DFT results

We ran r2SCAN meta-GGA on Y₂Ni₂Zn₁₅ [R3̄m] and found that its colour CIELAB (L*) is 80, its colour CIELAB (a*) is 4, its colour CIELAB (b*) is 0.00 and its colour CIELAB (C*) is 4. We ran r²SCAN+rVV10 on RuSe [P4/nmm] and found that its colour CIELAB (L*) is 73, its colour CIELAB (a*) is 2, its colour CIELAB (b*) is -3 and its colour CIELAB (C*) is 3. We ran r2SCAN meta-GGA on BaAc₂Tl₃ [P4/mmm] and found that its colour CIELAB (L*) is 85, its colour CIELAB (a*) is -2, its colour CIELAB (b*) is 6 and its colour CIELAB (C*) is 6. We ran r2SCAN meta-GGA on L21 GdPd₂In and found that its colour CIELAB (L*) is 70, its colour CIELAB (a*) is 13, its colour CIELAB (b*) is 22 and its colour CIELAB (C*) is 25. We ran r2SCAN meta-GGA on LaMg3Rh8 [R3m] and found that its colour CIELAB (L*) is 85, its colour CIELAB (a*) is -1, its colour CIELAB (b*) is 5 and its colour CIELAB (C*) is 5. When NiPdCuAl [F4̄3m] is calculated with r2SCAN meta-GGA, the colour CIELAB (L*) is 80, the colour CIELAB (a*) is -3, the colour CIELAB (b*) is 4 and the colour CIELAB (C*) is 5. When In₂Sn₂S₃ [C2/c] is calculated with r²SCAN+rVV10, the colour CIELAB (L*) is 75, the colour CIELAB (a*) is 1, the colour CIELAB (b*) is -1 and the colour CIELAB (C*) is 2. When RuGa₆ [Cmcm] is calculated with r2SCAN meta-GGA, the colour CIELAB (L*) is 83, the colour CIELAB (a*) is 1, the colour CIELAB (b*) is 1 and the colour CIELAB (C*) is 1. When BaSrPd [C2/m] is calculated with r²SCAN+rVV10, the colour CIELAB (L*) is 72, the colour CIELAB (a*) is 1, the colour CIELAB (b*) is 5 and the colour CIELAB (C*) is 5. We ran r2SCAN meta-GGA on LaYRhPd [F4̄3m] and found that its colour CIELAB (L*) is 76, its colour CIELAB (a*) is 2, its colour CIELAB (b*) is 5 and its colour CIELAB (C*) is 5. When Ba₈RhAu₂Ga [Cmmm] is calculated with r2SCAN meta-GGA, the colour CIELAB (L*) is 79, the colour CIELAB (a*) is 1, the colour CIELAB (b*) is 12 and the colour CIELAB (C*) is 12. When La₅NSe₄ [I4/mmm] is calculated with r²SCAN+rVV10, the colour CIELAB (L*) is 42, the colour CIELAB (a*) is 19, the colour CIELAB (b*) is -6 and the colour CIELAB (C*) is 19. When RuIrP [F-43m] is calculated with r2SCAN meta-GGA, the colour CIELAB (L*) is 74, the colour CIELAB (a*) is 15, the colour CIELAB (b*) is 5 and the colour CIELAB (C*) is 15. We ran r2SCAN meta-GGA on ScZrPdZn [P4mm] and found that its colour CIELAB (L*) is 77, its colour CIELAB (a*) is 2, its colour CIELAB (b*) is 9 and its colour CIELAB (C*) is 9. When SrRuAsF [P4/nmm] is calculated with r2SCAN meta-GGA, the colour CIELAB (L*) is 72, the colour CIELAB (a*) is -6, the colour CIELAB (b*) is 12 and the colour CIELAB (C*) is 13. We ran r2SCAN meta-GGA on Y₃AgAl₃Ge₂ [P6̄2m] and found that its colour CIELAB (L*) is 77, its colour CIELAB (a*) is 4, its colour CIELAB (b*) is -4 and its colour CIELAB (C*) is 6.